Simulation summary

When the band of the symmetric Ru-C stretch of CH bonded to two C and Ru (mixed with the motion of the slab's own bonds; one mode per cell) at the reacting site after the step Si-H* + Ru(EtCp)(dmpd) → Si-Ru(EtCp)* + Hdmpd (dmpd = 2,4-dimethylpentadienyl) on Si(100)-(2×1)-H phase with all dimers doubly occupied as H–Si–Si–H (lateral cell size 1.2 nm²) is calculated with PBEsol (remark: the product may have lower forms), the average bond length for the stretching mode is 2.127 angstrom. When the band of the antisymmetric N-H stretch of NH2 bonded to Hf (one mode per cell) at the reacting site after the step O-HfI3* + NH3 → O-HfI2(NH2)* + HI (earlier: HfI4 binds at O-H and loses I as HI) on low-cristobalite SiO2(101) (single-silanol coverage: 4.9 nm⁻²) (lateral cell size 1.6 nm²) is calculated with PBEsol (remark: another conformer than in r2SCAN+rVV10; the product may have lower forms), the average bond length for the stretching mode is 1.025 angstrom. We ran PBEsol on the band of the O-H stretch of hydrogen-bonded OH bonded to Ga and In (the lower in wavenumber of 2 such; one mode per cell) at the reacting site after the step O-H* + O-WF5* → (O)2WF4* + HF (earlier: WF6 binds at O-H and loses F as HF) on amorphous InGaZnO4 with 6.9 OH per nm² (1.2 nm² cell) (remark: one small patch, and a learned potential made the glass; the product may have lower forms) and found that its average bond length for the stretching mode is 1.014 angstrom. When the band of the symmetric Si-Cl stretch of Cl bonded to Si (mixed with the skeletal bend at SiH bonded to two Cl and N; one mode per cell) at the reacting site after the step N-H* + SiHCl3 → N-SiHCl2* + HCl on (0001) surface of β-Si3N4 bearing 6.0 NH2 and 6.0 NH per square nanometer (lateral cell size 1.5 nm²) is calculated with r²SCAN+rVV10 (remark: the product may have lower forms), the average bond length for the stretching mode is 2.065 angstrom and the Cartesian interatomic force constant along the bond is 13.0 eV/Å².